{"formula": "Cs2SeCl6", "sg": "Fm-3m", "case": "(110) surface, 14.5 Å film", "xc": "HSE", "surface energy per unit area [J/m2]": 0.1}
{"formula": "Ti₃Pt₂NiGe₃", "sg": "#156", "case": "(112̄0) surface, 4.1 Å thick film", "xc": "GGA-PBEsol", "surface energy per unit area [J/m2]": 2.0}
{"formula": "Sr₂MgSb₂", "sg": "#36", "case": "(100) surface, 9.5 Å thick film", "xc": "revTPSS", "remark": "doubtful: it includes the strain energy of another functional's geometry", "surface energy per unit area [J/m2]": 0.8}
{"formula": "TiNbMo4Ru2", "sg": "R-3m", "case": "(11-20) surface, 11.0 Å film", "xc": "r²SCAN", "surface energy per unit area [J/m2]": 2.5}
{"formula": "Nb₂WMo", "sg": "#123", "case": "(110) surface, 9.0 Å thick film", "xc": "PET-OMat-S (machine-learned potential)", "surface energy per unit area [J/m2]": 2.6}
{"formula": "IrPt₂B₂", "sg": "#12", "case": "(100) surface, 12.1 Å thick film", "xc": "r²SCAN", "surface energy per unit area [J/m2]": 1.9}
{"formula": "Au₃Al₂", "sg": "#166", "case": "(101̄1) surface, 10.5 Å thick film", "xc": "r²SCAN", "surface energy per unit area [J/m2]": 0.9}
{"formula": "ZrTa₂C", "sg": "#65", "case": "(100) surface, 4.8 Å thick film", "xc": "HSE", "remark": "doubtful: it includes the strain energy of another functional's geometry", "surface energy per unit area [J/m2]": 2.3}
{"formula": "In3Te", "sg": "R-3m", "case": "(11-20) surface, 6.2 Å film", "xc": "HSE03+SOC", "remark": "doubtful: it includes the strain energy of another functional's geometry", "surface energy per unit area [J/m2]": 0.3}
{"formula": "La₂IrAg", "sg": "#166", "case": "(112̄0) surface, 12.6 Å thick film", "xc": "optB88-vdW", "remark": "doubtful: it includes the strain energy of another functional's geometry", "surface energy per unit area [J/m2]": 1.2}
{"formula": "TaNbWSi6", "sg": "Fmm2", "case": "(100) surface, 9.2 Å film", "xc": "BEEF-vdW", "remark": "doubtful: it includes the strain energy of another functional's geometry", "surface energy per unit area [J/m2]": 2.3}
{"formula": "RbZnP", "sg": "#194", "case": "(112̄0) surface, 8.1 Å thick film", "xc": "PET-OMat-S (machine-learned potential)", "surface energy per unit area [J/m2]": 0.3}